Computed values

Formula  Space group  System  Theory  Remark  Result
In5P3As2  C2/m  Se substituting for P (site 2 of 2), 1 in 9  PBEsol  -  substitution energy -1.17 eV
trigonal S2 Se1 Zn3  P3m1  N_S center (site 1 of 2), 25% N substitution  PBEsol  -  lattice parameter c 9.401 Å; mean distance between the dopant and its 4 nearest neighbours 2.286 Å; volumetric strain based on volume per atom -4.464 %
Mo2Rh5Co  Amm2  neutral Mo vacancy (site 2 of 2), 32-atom cell  optPBE-vdW  -  DOS near EF (about ±0.4 eV) 0.955 states/eV per atom; spin polarization ratio near the Fermi energy -1.55 %; total magnetization of the cell 1.636 μ_B; max. atomic spin moment ms 0.605 μ_B
Fe2Co5RuGa8  I4/mmm  -  MACE-MPA-0 (machine-learned potential)  -  volume per atom 12.3 A^3/atom
rhombohedral As1 Te2 Tl1  R3m  (112̄0) face, slab thickness = 4.2 Å  HSE06  -  theoretical direct band gap 1.704 eV
cubic Ga1 Rh1 Ti1 V1  F4̄3m  Ag_Rh center, 1 in every 8 substituted  HSE06  doubtful: it includes the strain energy of another functional's geometry  substitution energy 3.88 eV
ZrPd9Sb2  P4/mmm  neutral O interstitial, 24-atom cell, from the pure elements  LAK  doubtful: it includes the strain energy of another functional's geometry  formation enthalpy -0.83 eV
tetragonal Cu3 Ga4 Ir1 Sr2  P4̄m2  -  HSE06  -  DOS near EF (about ±0.4 eV) 0.399 states/eV per atom
orthorhombic Cr1 F8 Mn2 Sr1  Cmmm  -  PBEsol  not the ground state; doubtful  hole effective mass (harmonic mean over directions) 2.795 m_0
Ti2NbC2N  I4mm  -  HSE06  -  DOS near EF (about ±0.2 eV) 0.278 states/eV per atom
Ge2 S3 Se5 Sn2  -  Ga_Ge center (next to 2 S and 4 Se) in a sheet, 1 in every 4 substituted  r²SCAN  -  length of lattice vector a 6.381 Å; b 7.231 Å; thickness t measured between outermost atomic centres 3.139 Å; mean distance between the dopant and its 6 nearest neighbours 2.575 Å; relative variation of the area per atom -0.658 %
orthorhombic Hg1 S1 Se2 Zn2  Imm2  (010) face, slab thickness = 4.0 Å  PBEsol  -  E_vac − E_CBM 3.81 eV
Cd1 O1  -  (110) slab, ~11 Å thick  HSE03  -  theoretical direct band gap 1.932 eV
trigonal Al4 Mo3 N4 Ti5  P3m1  Ga_Al center (site 3 of 4), 8.33% Ga substitution  r²SCAN  -  DOS near EF (about ±0.4 eV) 0.520 states/eV per atom
trigonal Hg2 Mg1 Te3  P3m1  P_Te center (site 3 of 6), 1 in every 18 substituted  HSE06  -  theoretical widest band gap in the vicinity of the Fermi level 0.582 eV; theoretical HOMO-LUMO gap 0.000 eV
Y3Fe2B2N3  I4/mmm  neutral B vacancy, 50-atom cell, from the pure elements  PBEsol  -  formation enthalpy 3.20 eV